DFT results

copper germanide (Cu7Ge) (No. 225), Bi_Ge, site fraction 1/4
functional: LDA (VWN)
remark: doubtful
DOS within ~0.4 eV of E_F: 0.324 states/eV per atom

lanthanum nickel silver silicide (La2Ni3AgSi4) (No. 115), neutral Ag_Si (site 1 of 3), 30-site supercell
functional: DFT (r2SCAN)
DOS within ~0.4 eV of E_F: 0.546 states/eV per atom

iridium nickel germanide (Ir7NiGe4) (No. 12)
functional: HSEsol
DOS within ~0.4 eV of E_F: 0.401 states/eV per atom

Pt-Ni-Cu-Al compound Pt2Ni3CuAl6 (No. 8)
functional: DFT (PBEsol)
DOS within ~0.4 eV of E_F: 0.311 states/eV per atom